According to optB88-vdW//rev-vdW-DF2, the reaction Mo(CH2CHCH2)Cp(CO)2(g) + 18 H2O(g) → Mo(s) + 10 CO2(g) + 23 H2(g) (remark: this method missed its lab check, putting depositions too far uphill) has an electronic reaction energy of 6.50 eV, a reaction free energy with each gas at 1 bar (200 °C) of -4.50 eV, a reaction free energy with each gas at 1 bar (300 °C) of -5.96 eV and a reaction free energy with each gas at 1 bar (400 °C) of -7.48 eV. At the RPBE//rev-vdW-DF2 level, the overall reaction Mo(CO)₆ (g) + 2SiHCl₃ (g) + 2H₂ (g) → MoSi₂ (s) + 6CO (g) + 6HCl (g) (remark: this method missed its lab check, putting depositions too far uphill) shows an electronic reaction energy of 7.43 eV, a reaction free energy with each gas at 1 bar (200 °C) of 2.39 eV, a reaction free energy with each gas at 1 bar (300 °C) of 1.41 eV and a reaction free energy with each gas at 1 bar (400 °C) of 0.45 eV. At the rev-vdW-DF2 level, the reaction Ru(CH2CHCHCH2)(PhEt)(g) + 14/5 N2H4(g) → Ru(s) + 4/5 PhEt(g) + 28/5 HCN(g) + 34/5 H2(g) (PhEt: ethylbenzene) (remark: this method missed its lab check, putting depositions too far uphill) shows an electronic reaction energy of 5.59 eV, a reaction free energy with each gas at 1 bar (200 °C) of -2.60 eV, a reaction free energy with each gas at 1 bar (300 °C) of -3.93 eV and a reaction free energy with each gas at 1 bar (400 °C) of -5.27 eV. According to optB88-vdW//rev-vdW-DF2, the reaction Rh(C2H4)2Cp(g) + 5/4 chd(g) → Rh(s) + 25/12 C6H6(g) + 2 C2H4(g) + 5/4 H2(g) (chd: 1,3-cyclohexadiene) (remark: this method missed its lab check, putting depositions too far uphill) has an electronic reaction energy of -0.78 eV, a reaction free energy with each gas at 1 bar (200 °C) of -3.07 eV, a reaction free energy with each gas at 1 bar (300 °C) of -3.47 eV and a reaction free energy with each gas at 1 bar (400 °C) of -3.88 eV. At the rev-vdW-DF2 level, the reaction Ir(Me-amd)(CO)2(g) → Ir(s) + CH3NC(CH3)NCH2(g) + 2 CO(g) + 1/2 H2(g) (Me-amd: N,N'-dimethylacetamidinate) (remark: this method missed its lab check, putting depositions too far uphill) shows an electronic reaction energy of 2.55 eV, a reaction free energy with each gas at 1 bar (200 °C) of 0.64 eV, a reaction free energy with each gas at 1 bar (300 °C) of 0.30 eV and a reaction free energy with each gas at 1 bar (400 °C) of -0.04 eV. At the r²SCAN+rVV10//rev-vdW-DF2 level, the reaction CoH(PF3)4(g) + AlH3(N(CH3)3)(g) → CoAl(s) + N(CH3)3(g) + 4 PF3(g) + 2 H2(g) (remark: this method missed its lab check, putting depositions too far uphill) shows an electronic reaction energy of 1.81 eV, a reaction free energy with each gas at 1 bar (200 °C) of -1.96 eV, a reaction free energy with each gas at 1 bar (300 °C) of -2.67 eV and a reaction free energy with each gas at 1 bar (400 °C) of -3.38 eV. At the RPBE//rev-vdW-DF2 level, the reaction Al(N(CH3)2)3(g) + Ir(CH2CHCH2)(CO)3(g) → IrAl(s) + 3 CH3NCH2(g) + 3/2 C2H4(g) + 3 CO(g) + H2(g) (remark: this method missed its lab check, putting depositions too far uphill) shows an electronic reaction energy of 3.53 eV, a reaction free energy with each gas at 1 bar (200 °C) of -1.70 eV, a reaction free energy with each gas at 1 bar (300 °C) of -2.65 eV and a reaction free energy with each gas at 1 bar (400 °C) of -3.59 eV. According to optB88-vdW//rev-vdW-DF2, the reaction Co(iPr-dad)2(g) + 2 SiH2I2(g) → CoSi2(s) + 3 CH3CCH(g) + 2 CH3CN(g) + 1/2 C2H4(g) + 2 HCN(g) + 5 H2(g) + 4 HI(g) (iPr-dad: 1,4-diisopropyl-1,4-diazabutadiene) (remark: this method missed its lab check, putting depositions too far uphill) has an electronic reaction energy of 13.89 eV, a reaction free energy with each gas at 1 bar (200 °C) of 2.43 eV, a reaction free energy with each gas at 1 bar (300 °C) of 0.43 eV and a reaction free energy with each gas at 1 bar (400 °C) of -1.57 eV. At the rev-vdW-DF2 level, the reaction of gaseous TiBr$_4$ with 2 SiH$_4$(g) to give solid TiSi$_2$, 2 H$_2$(g) and 4 HBr(g) (remark: this method missed its lab check, putting depositions too far uphill) shows an electronic reaction energy of 2.81 eV, a reaction free energy with each gas at 1 bar (200 °C) of 1.02 eV, a reaction free energy with each gas at 1 bar (300 °C) of 0.68 eV and a reaction free energy with each gas at 1 bar (400 °C) of 0.34 eV. At the rev-vdW-DF2 level, the reaction Ni(Me-amd)2(g) + 2/3 Si3H8(g) → NiSi2(s) + 2 HMe-amd(g) + 5/3 H2(g) (HMe-amd: N,N'-dimethylacetamidine, Me-amd: N,N'-dimethylacetamidinate) (remark: this method missed its lab check, putting depositions too far uphill) shows an electronic reaction energy of -2.89 eV, a reaction free energy with each gas at 1 bar (200 °C) of -3.78 eV, a reaction free energy with each gas at 1 bar (300 °C) of -3.99 eV and a reaction free energy with each gas at 1 bar (400 °C) of -4.19 eV. At the rev-vdW-DF2 level, the reaction Pt(acac)2(g) + SiH4(g) → PtSi(s) + 2 CH3C(O)CHCCH2(g) + H2(g) + 2 H2O(g) (acac: acetylacetonate) (remark: this method missed its lab check, putting depositions too far uphill) shows an electronic reaction energy of 0.79 eV, a reaction free energy with each gas at 1 bar (200 °C) of -1.84 eV, a reaction free energy with each gas at 1 bar (300 °C) of -2.35 eV and a reaction free energy with each gas at 1 bar (400 °C) of -2.87 eV. According to RPBE//rev-vdW-DF2, the reaction TiBr4(g) + 7/2 [AlCl3]2(g) + 13/2 H2(g) → Al3Ti(s) + 4 AlBrCl2(g) + 13 HCl(g) (remark: this method missed its lab check, putting depositions too far uphill) has an electronic reaction energy of 15.05 eV, a reaction free energy with each gas at 1 bar (200 °C) of 10.38 eV, a reaction free energy with each gas at 1 bar (300 °C) of 9.44 eV and a reaction free energy with each gas at 1 bar (400 °C) of 8.52 eV.